Calculated properties

Calculations on Pt2RhIn [P4/mmm] with r2SCAN yield an intensity reflection coefficient at 450 nm of 58 %, an intensity reflection coefficient at 550 nm of 65 %, an intensity reflection coefficient at 633 nm of 59 % and an intensity reflection coefficient at 650 nm of 59 %.
Calculations on WMoMn2P4 [P-6m2, No. 187] with r2SCAN yield an average Bader volume of W of 14.0 Å3, an average Bader volume of Mo of 13.6 Å3, an average Bader volume of Mn of 9.7 Å3 and an average Bader volume of P of 16.1 Å3.
With r2SCAN, we obtain for Ag5Al3 [P1, No. 1] an absorption cross section per unit volume of a small sphere in water from 400 to 700 nm of 14 μm²/μm³ and an absorption cross section per unit volume of a small sphere in water from 700 to 1350 nm of 3.3 μm²/μm³.
With r2SCAN+rVV10, we obtain for Tl3ZrSb3S8 [R-3m] a shear modulus G of 26.4 GPa, a modulus of elasticity in tension of 66.2 GPa, a Poisson coefficient of 0.25, a mass per unit volume of 5.58 g cm⁻³, a bulk modulus −V(∂P/∂V) of 43.6 GPa and an elastic anisotropy (universal index) of 0.93.
Calculations on NaTl2MnCl5 [Cmc21, No. 36] with r2SCAN+U+rVV10 yield an E_f of -1.49 eV per atom.
With r2SCAN, we obtain for BaRh6Ga12 [R-3m] a plasma frequency ω_p of 3.27 eV, an rms electron group velocity at E_F of 5.03 ×10⁵ m/s, a ρ·λ of 25.5 ×10⁻¹⁶ Ω m², a minimum plasma frequency of 2.98 eV, a plasma frequency along the direction where it is highest of 3.40 eV and a resistivity–mean free path product along the best axis of 24.0 ×10⁻¹⁶ Ω m².
With r2SCAN, we obtain for RuPt5 [C2/m, No. 12] a resistivity–mean free path product along the worst axis of 10.3 ×10⁻¹⁶ Ω m².
Calculations on Ba5AgAu4 [P4/mmm, No. 123] with r2SCAN yield a real part of the dielectric constant at a wavelength of 633 nm of -0.46 and an Im(ε) at 633 nm of 6.2.
With r2SCAN, we obtain for CoTi2Se4 [C2/m] an orbital-resolved DOS at E_F for Co 3d (eV⁻¹ per Co atom) of 0.32, an orbital-resolved DOS at E_F for Ti 3d (eV⁻¹ per Ti atom) of 1.15 and an orbital-resolved DOS at E_F for Se 4p (eV⁻¹ per Se atom) of 0.11.
With r2SCAN, we obtain for WFe4Ni [F-43m, No. 216] a modulus of the W atomic spin moment with SO coupling of 0.90 Bohr magnetons, a modulus of the Fe atomic spin moment with SO coupling of 2.22 Bohr magnetons, a modulus of the Ni atomic spin moment with SO coupling of 0.42 Bohr magnetons and a total spin magnetization with SOC of 7.82 μB per formula unit.
Calculations on C12H6Cl2N4O5 [P-1, No. 2] with r2SCAN+rVV10 shifted to the HSE06 gap yield a n_∞ of 1.90, an ε_∞ of 3.60, a RI at 589 nm of 2.01, a birefringence in the long-wavelength limit of 0.595, a 589 nm birefringence of 0.751 and a constringence of 8.1.
Calculations on Mo2TeSe3 [Pm, No. 6] with r2SCAN+rVV10 yield a number of electrons in occupied 4p states per Se atom of 4.2 and an E_F-referenced center of mass of the occupied Se 4p partial DOS of -3.48 eV.
Calculations on Sc4MgPtCu2 [R-3m, No. 166] with r2SCAN yield an interband ε_2 at 0.5 eV of 73, an interband ε_2 at 0.75 eV of 42, an interband ε_2 at 1 eV of 26, an interband ε_2 at 1.25 eV of 20, an interband ε_2 at 1.5 eV of 16 and an interband ε_2 at 2 eV of 13.
With HSE06, we obtain for LiZn4P3 [R-3m, No. 166] a calculated lowest direct bandgap of 1.82 eV and a calculated E_g^SOC of 1.13 eV.
Calculations on Ba2Pd6BiSb [C2/m, No. 12] with r2SCAN+rVV10 yield an interband ε_2 at 3 eV of 9.5 and an interband ε_2 at 5 eV of 4.5.
With r2SCAN, we obtain for Ca3Be2TiSi2As6O20 [P-3c1, No. 165] a V_zz at the Ca nucleus of 1.52 ×10²¹ V/m², a Ca-site field-gradient asymmetry parameter of 0.39, a modulus of the calcium nuclear quadrupole coupling e²Qq/h of 1.50 MHz, a frequency of the uppermost Ca NQR line of 0.317 MHz, a V_zz at the Be nucleus of -0.093 ×10²¹ V/m² and a Be-site field-gradient asymmetry parameter of 0.00.
Calculations on Sr2CaI6 [C2/m, No. 12] with r2SCAN yield an E_g (r2SCAN, no SOC) of 4.00 eV.
Calculations on ScMg8 [I4/mmm, No. 139] with r2SCAN yield an intensity reflection coefficient at 450 nm of 79 %, an intensity reflection coefficient at 550 nm of 79 %, an intensity reflection coefficient at 633 nm of 79 % and an intensity reflection coefficient at 650 nm of 79 %.
Calculations on HoBiCd2O6 [R3] with r2SCAN shifted to the HSE06 gap (remark: 4f levels left out) yield a calculated energy difference ΔE (absorption onset minus band gap) of 0.57 eV, a threshold energy for direct absorption of 10 per micrometer of 3.59 eV, an absorption coefficient at 589 nm from direct transitions of 0.00 per μm and an ideal solar cell efficiency for a 0.5 μm thick absorber with direct absorption only of 4.2 %.
With r2SCAN, we obtain for HfTa3V8 [P3m1, No. 156] an unscreened intraband plasma energy of 2.51 eV, a minimum unscreened plasma energy over polarizations of 2.39 eV, a lowest plasmon energy of 9.75 eV, a fraction of incident sunlight absorbed by an opaque specimen of 37 %, a visible transmittance T_vis at a film thickness of 10 nm of 11 % and a width of the photon-energy range with hyperbolic dispersion of 0.00 eV.
Calculations on CaPtGe2 [Cmcm, No. 63] with r2SCAN yield a nearest-neighbour bond length d(Pt–Ge) of 2.44 Å and a nearest-neighbour bond length d(Ca–Ge) of 3.25 Å.
Calculations on Tl2CuCdCl6 [I4/m, No. 87] with r2SCAN+rVV10 yield a calculated lowest direct bandgap of 1.00 eV and a calculated E_g^SOC of 0.92 eV.
Calculations on NiMo2Re2S8 [Imm2] with r2SCAN yield a modulus of the Ni atomic spin moment with SO coupling of 1.25 Bohr magnetons.
Calculations on CoNi2Al3 [P4/mmm, No. 123] with r2SCAN yield a plasma frequency ω_p of 6.11 eV, an rms electron group velocity at E_F of 7.01 ×10⁵ m/s, a ρ·λ of 9.53 ×10⁻¹⁶ Ω m², a minimum plasma frequency of 5.16 eV, a plasma frequency along the direction where it is highest of 6.54 eV and a resistivity–mean free path product along the best axis of 8.19 ×10⁻¹⁶ Ω m².